First-principles data

CH2NH2 on Si-terminated CoSi2(111) was studied in rev-vdW-DF2 (remark: this method missed its lab check), where its E_form (ref. CH4(g), NH3(g), H2(g)) equals 0.79 eV.

Mn on Si's site in diamond cubic Si [Fd-3m] (charge -2, spin 5/2, about Td symmetry) was studied in r²SCAN on HSE06 geometries, where its total spin population on the Mn atoms equals 4.34 electrons and its total spin population on the Si atoms equals 0.66 electrons.

Within r²SCAN on r²SCAN+rVV10 geometries, a surface O atom (bonded to Si, and to C of the adsorbate; 2.2 Å below the adsorbate-free surface's top heavy atom) beside reacted MeCHO (inserted into a surface Si-O bond) on non-crystalline SiO2 carrying 4.1 OH per nm² of surface (θ = 0.69 nm⁻²) (remark: one small patch, and a learned potential made the glass; the surface is metastable, as it has a lower form; other products may be lower) is found to have a ground-state Bader charge of O of -1.41 e and a QTAIM charge of O in the presence of the core hole, including the hole's charge of -0.79 e.

Within PBEsol (partly with r²SCAN force constants) + T-matrix and Boltzmann transport, an As substitutional on Ga in alpha-gallium(III) oxide (defect charge q = 0, orientation-averaged) (remark: the same calculation in r2SCAN missed its lab check; may not be converged in the phonon mesh) is found to have a kL (300 K, defect conc. 1e17 cm⁻³) of 15.3 W m⁻¹ K⁻¹, a lattice component of the thermal conductivity at 300 K with 1 × 10¹⁸ defects per cm³ of 15.2 W m⁻¹ K⁻¹, a phonon contribution to the thermal conductivity at 300 K with 1 × 10¹⁹ defects per cm³ of 15.1 W m⁻¹ K⁻¹, a κ_latt(300 K) at a defect concentration of 1×10²⁰ cm⁻³ of 14.1 W m⁻¹ K⁻¹ and a lattice part of the thermal conductivity at 300 K with 1 × 10²¹ defects per cm³ of 9.88 W m⁻¹ K⁻¹.

Sc-doped wurtzite GaN with Sc on 25% of cation sites ((0001) thin film under -2% biaxial strain, one quasirandom Ga36Sc12N48 supercell, monodomain state) was studied in r²SCAN+rVV10 (remark: this method missed its lab check), where its piezoelectric modulus d33,f of a laterally clamped film along the surface normal equals 3.09 pm/V.

The H–O complex (H_i–O_i) in hexagonal lanthana (charge 0, spin 1/2, about Cs symmetry, nucleus: La with 8 O at 2.34 to 3.02 Å, 2.39 Å from the atom with the most spin) was studied in r²SCAN on HSE06 geometries (remark: this charge is never the stable one; the isotropic part lacks core polarization), where its ¹³⁹La isotropic hyperfine coupling constant equals -19.6 MHz and its anisotropic ¹³⁹La hyperfine coupling constant b (A∥ = a + 2b) equals -0.47 MHz.

Within HSE06 ΔSCF on r²SCAN+rVV10 geometries, a surface In atom (bonded to 5 O; 1.7 Å below the surface's top heavy atom; one of 3 alike) of hydroxylated bixbyite In2O3(111) substrate with 3.4 × 10¹⁴ bridging OH groups/cm² is found to have an In 3d5/2 CLS relative to the substrate component of 0.56 eV.

A hydroxyl's O at interstitial H (charge +1) in amorphous phase of In-Ga-Zn-O with 2:3:1 cation stoichiometry was studied in HSE06 ΔSCF on r²SCAN geometries (remark: a learned potential made the glass; without the cell's charged background, about 0.2 eV higher per unit of positive charge; some sites include a lasting rearrangement of the glass), where its mean O 1s core-level binding-energy shift over 8 sites (relative to the O mean in the defect-free film) equals 1.61 eV, its lowest O 1s core-level shift among 8 sites, relative to the mean O 1s binding energy of the defect-free film equals 1.07 eV and its shift in O 1s core-electron binding energy (ΔCEBE) from the O average of the film without defects, maximum of 8 sites equals 2.13 eV.

Within rev-vdW-DF2, the reaction CHCCCH2CHC* + O* → CHCCCHCHC* + OH* on the Rh(211) surface (remark: this method missed its lab check) is found to have an activation energy Ea (reference: reactants adsorbed separately) of 1.17 eV.

the reaction CoO(Cp)* → Co(Cp)* + O* on Co(0001) was studied in harmonic transition-state theory on optB88-vdW//rev-vdW-DF2 (remark: the same calculation in rev-vdW-DF2 missed its lab check on barriers; the barrier may be too low, as DFT didn't follow the whole path; the barrier may be far too high, as the path may not begin at the reactant's lowest pose), where its log10 of the forward rate constant in s⁻¹ at 200 °C equals 4.5, its log10 of the forward rate constant in s⁻¹ at 300 °C equals 5.9, its log10 of the forward rate constant in s⁻¹ at 400 °C equals 6.8 and its log10 of the backward rate constant in site⁻¹ s⁻¹ at 300 °C and unit coverages equals 5.4.

a shorted capacitor of polar (Pca21) Hf0.5Zr0.5O2 (001) between Mo(110) electrodes (8 cation planes thick, ordered alloy, bcc Mo strained to fit the film, abrupt single-domain model, polarization counted from cubic fluorite, with 1/6 O added for each outermost cation at its top interface, polarized away from the top interface, planes counted from the interface that the polarization points away from) was studied in r²SCAN+rVV10 (remark: not checked against measurements), where its layer-resolved density of states at EF for cation layer 7 equals 0.0090 per eV per cation and its layer-resolved density of states at EF for cation layer 8 equals 0.17 per eV per cation.

Within PBE0-D3(BJ)//ωB97X-D3(BJ), the gas-phase dissociative electron attachment e⁻ + Ta(OEt)4 → Ta(OEt)3⁻ + OEt (remark: not checked against measurements; a structure keeps a stray imaginary mode) is found to have a thermodynamic energy threshold E_thr at 0 K of 4.11 eV.

Within RPBE on r²SCAN geometries, the recoil ejection of H from the surface of H/Cu(111) at a coverage of 4.6 atoms/nm² (T = 0 K, cell area A = 0.66 nm², outward recoil ⊥ surface, outermost H bound to 3 substrate Cu atoms) (remark: the same calculation in r2SCAN missed its lab check on differences between elements' cohesive energies) is found to have an unrelaxed binding energy of H (cost of removal as a neutral atom, all atoms fixed) of 2.37 eV.

Within HSE06 on r²SCAN geometries, a Ga atom (bonded to 4 O; 3.75 Å from the defect) at interstitial H (charge -1; as H on metal; nearest metals Zn at 1.8 Å, In at 1.9 Å, Ga at 2.6 Å, Zn at 2.7 Å and Ga at 3.4 Å) in amorphous InGaZnO4 of low density (5.53 g/cm³) (remark: such values missed their lab check; a learned potential made the glass; usually not the lowest form at this charge) is found to have a ⁷¹Ga quadrupole coupling C_Q (eQV_zz/h) of 12.6 MHz.

Within HSE06 on r²SCAN geometries, a Zn atom (bonded to 4 O; 3.79 Å from the defect) at interstitial H (charge -1; as a hydroxyl; nearest metals Zn at 2.2 Å, Zn at 2.3 Å, In at 2.5 Å, In at 2.6 Å and In at 2.6 Å) in indium zinc oxide (amorphous, 1 In per 3 Zn) (remark: such values missed their lab check; a learned potential made the glass; it may ionize in a larger cell; metals trap two of the electrons, and in HSE06 such forms are almost never as stable as charge +1; includes a lasting rearrangement of the glass) is found to have a nuclear quadrupole coupling constant C_Q of ⁶⁷Zn of 22.4 MHz.

Within r²SCAN, oxygen interstitial (O_i) in a-In-Ga-Zn-O with In:Ga:Zn = 4:1:1 (peroxide site, bond lengths at q = 0: O(1)–Zn 2.04 Å, O(1)–In 2.20 and 2.46 Å, O(2)–In 2.10 and 2.35 Å) (remark: a learned potential made the glass; not checked against measurements, and a related check on crystals missed; a single hole may be bound too weakly; one site in one model) is found to have an acceptor level (-1/0) below Ec of 0.30 eV, a double acceptor level (-2/-1) below Ec of 0.87 eV, an acceptor level (-1/0) above Ev of 0.75 eV and a double acceptor level (-2/-1) above Ev of 0.17 eV.

Within r²SCAN, a Zn atom (neighbours O at 1.90, 1.94, 1.94 and 2.02 Å; nearest metal Zn at 3.07 Å; 2.49 Å from the defect) at interstitial H (charge +1; as a hydroxyl; nearest metals Zn at 2.5 Å, Zn at 2.6 Å, Zn at 2.6 Å, Zn at 2.9 Å and Zn at 3.0 Å) in amorphous phase of In-Ga-Zn-O with 1:1:2 cation stoichiometry (remark: such values missed their lab check; a learned potential made the glass; includes a lasting rearrangement of the glass) is found to have a nuclear quadrupole coupling constant C_Q of ⁶⁷Zn of 17.0 MHz and an asymmetry ηQ of the quadrupole coupling tensor of 0.17.

Within HISS, V_O near the a-Al2O3/a-InGaZnO4 interface (interface 1, depth 2.0 Å into a-Al2O3, CN(Al) = 2, CN(In) = 1) (remark: one site in one model; shallow levels aren't counted; a lower structure may be missing) is found to have a Fermi-level-independent charge state in the band gap of amorphous InGaZnO4 of 2 e.

Within r²SCAN+rVV10 with PBEsol's Born charges and ε∞, Ruddlesden-Popper Sr3Ti2O7 with 2 Sr replaced by Ca per 2 formula units (lowest arrangement found, stress-free, space group Cc, the ideal Ruddlesden-Popper cell's axes a ≤ b, single domain at 0 K and fixed strain) (remark: this method missed its lab check; the cell is polar, so this may be a frozen ferroelectric's response) is found to have an average total (electronic + ionic) dielectric constant of 67.5, a static dielectric constant ε0 in the a direction of 86.9, a static εr along b of 86.9 and a static permittivity parallel to the c axis of 28.7.

Within CCSD(T)//ωB97X-D3(BJ), the gas-phase ion-pair dissociation e⁻ + LaCl2(NCO) → LaCl(NCO)⁺ + Cl⁻ + e⁻ (remark: not checked against measurements) is found to have a thermodynamic energy threshold E_thr at 0 K of 7.58 eV.

LaAg2In [Fm-3m] (DFT-r2SCAN optimised crystal structure) was studied in r²SCAN (remark: the lattice has imaginary phonons at 295 K in one or more functionals), where its Sharvin conductance per unit area through the (001) plane equals 0.390 ×10¹⁵ S/m², its Sharvin conductance per unit area through the (110) plane equals 0.391 ×10¹⁵ S/m² and its Sharvin conductance per unit area through the (111) plane equals 0.405 ×10¹⁵ S/m².

the S + Cr system (two neutral atoms in free space) (lowest-energy spin-unrestricted solution found) was studied in scalar-relativistic ωB97M-V (remark: unlike r2SCAN's), where its number of excess majority-spin electrons at a distance of 0.4 Å equals 0.00, its number of excess majority-spin electrons at a distance of 0.8 Å equals 2, its number of excess majority-spin electrons at a distance of 0.9 Å equals 2, its number of excess majority-spin electrons at a distance of 1 Å equals 4, its number of excess majority-spin electrons at a distance of 1.2 Å equals 2 and its number of excess majority-spin electrons at a distance of 1.4 Å equals 2.

Gd-doped wurtzite Al0.83Sc0.17N with Gd on 4.17% of cation sites (cell relaxed to zero stress, single Al38Sc8Gd2N48 SQS, all units switched together via the layered hexagonal phase) was studied in r²SCAN (remark: not checked against measurements), where its polarisation switching barrier equals 183.3 meV per formula unit and its energy of the switched state relative to the initial state, with the dopant sites unchanged equals 0.7 meV per formula unit.

Within PBE0-D3(BJ)//ωB97X-D3(BJ), the gas-phase protolysis Ru(EtCp)(dmpd) + N2H4 → Ru(NH2NH)(dmpd) + EtCpH (EtCpH: 1-ethylcyclopentadiene, dmpd: 2,4-dimethylpentadienyl) (remark: the same calculation in ωB97M-V missed its lab check on transition metals' reaction enthalpies) is found to have a heat of reaction ΔH at 298 K of 187.9 kJ mol⁻¹.